rhombohedral CaBi(BO3)2 in #148 by r2SCAN -> formation energy -2.34 eV/atom
orthorhombic Ba5NbN4F2 in #38 by r2SCAN -> energy above hull 63 meV/atom, cohesive energy 4.89 eV/atom